Simulation summary

r²SCAN + SOC run on Ga(NH3)F3 (Aem2), p-type transport (remark: The holes are so heavy that they may hop rather than move in bands, which the calculation assumes) finished: S (600 K, doping 1e+18 cm⁻³) = 872 uV/K, S (600 K, doping 1e+19 cm⁻³) = 673 uV/K, S (600 K, doping 1e+20 cm⁻³) = 475 uV/K, S (600 K, doping 1e+21 cm⁻³) = 276 uV/K
r2SCAN run on erbium chromium sulfide Er3CrS6 (Pnnm) finished: Er root mean square displacement (1D RMSD) at 298 K = 0.077 Å, Cr root mean square displacement (1D RMSD) at 298 K = 0.072 Å, S root mean square displacement (1D RMSD) at 298 K = 0.078 Å
r²SCAN+rVV10 run on CuAu-ordered InGaSb2 (P-4m2) (remark: may be too low, without LO-TO splitting) finished: largest phonon frequency in the Brillouin zone = 216 cm^-1
r2SCAN run on intermetallic Pt2In3 (P-3m1) (remark: without LO-TO splitting) finished: maximum zone-center phonon frequency (no LO-TO splitting) = 177 cm^-1
r2SCAN run on RhSbSe (P213) (remark: signs depend on the cell's orientation) finished: r41 Pockels coefficient = 0.38 pm/V
r2SCAN run on shirokshinite (KNaMg2Si4O10F2), for T = 600 K finished: median phonon group velocity (heat-carrying modes, κ_max direction) = 3.4 km s⁻¹, median τph (heat carriers, highest-κ direction) = 0.85 ps
r²SCAN+U run on Na2VOF4 (C2/c), for T = 300 K finished: third-order force as a percentage of the second-order force for classical thermal displacements = 19, % of heat-carrying phonon scattering from 4ph processes = 24, percent of lattice heat conduction due to interband phonon tunneling = 45
r2SCAN run on silver mercury vanadium oxide AgHgVO4 (C2) (remark: has imaginary modes) finished: clamped-ion dielectric permittivity ε(∞) = 5.05, real part of the refractive index = 2.25, linear birefringence = 0.130, below-bandgap Fresnel reflectance = 0.147, electronic polarisability = 13.6 Å³ per formula unit, ωLO,max = 889 cm^-1
r2SCAN run on iodopyromorphite (Pb5(PO4)3I) (remark: has imaginary modes; without LO-TO splitting) finished: maximum zone-center phonon frequency (no LO-TO splitting) = 1095 cm^-1
r²SCAN + SOC run on potassium mercury arsenide KHgAs (P63/mmc) (remark: The undoped crystal's own electrons and holes change the coefficient by 10 μV/K or more up to 10²⁰ per cm³ at 300 K, up to 10²⁰ at 600 K and up to 10²⁰ at 900 K, and the second set's often at heavier doping and lower temperature too. Those values, of which some even have their sign reversed, hang on the gap, and on giving electrons and holes the same relaxation time. r2SCAN usually makes a gap too narrow. HSE06 gives these bands a gap of 0.18 eV) finished: intrinsic electron or hole concentration at 300 K = 7.3e+18 cm^-3, intrinsic electron or hole concentration at 600 K = 2.4e+19 cm^-3, intrinsic electron or hole concentration at 900 K = 4.8e+19 cm^-3
r²SCAN + SOC run on calcium tin sulfide CaSnS2 (P21/m) (remark: The undoped crystal's own electrons and holes change the coefficient by 10 μV/K or more up to 10¹⁸ per cm³ at 900 K, and the second set's often at heavier doping and lower temperature too. Those values hang on the gap, and on giving electrons and holes the same relaxation time. r2SCAN usually makes a gap too narrow. HSE06 gives these bands a gap of 0.81 eV) finished: intrinsic electron or hole concentration at 300 K = 3.7e+13 cm^-3, intrinsic electron or hole concentration at 600 K = 3.9e+16 cm^-3, intrinsic electron or hole concentration at 900 K = 5.5e+17 cm^-3
r2SCAN run on BaZrTeO6 (P-31c) finished: position of the strongest infrared absorption band = 430 cm^-1, absolute infrared intensity of the most intense band = 2024 km/mol, ΣI_IR = 6778 km/mol, ωLO,max = 706 cm^-1